DFT results

| crystal | case | theory | remark | Hirshfeld spin population of Mg, N↑ − N↓ [Bohr magnetons] | net magnetic moment (spin) [Bohr magnetons] |
|---|---|---|---|---|---|
| one Mg atom on free-standing graphene with a six-atom hole (one ring) whose 6 rim atoms are replaced by O | at the transition state for passing through | r²SCAN+rVV10 | the spin state depends on the k-mesh | 0.39 | 0.47 |
| Mg adatom on a free-standing 1T-ZrS$_2$ monolayer containing a single top-layer S vacancy | transition state for permeation through the layer | r²SCAN+rVV10 | the spin state depends on the k-mesh | 0.13 | 2 |